Task: estimate the PET-OMAD-S (machine-learned potential) result for GaAlHgS4 (space group No. 82).
Answer: E_form -0.72 eV/atom

Q: What does r2SCAN+rVV10 give for ZnIr2Zr (space group No. 225)?
A: The E_form is -0.75 eV/atom.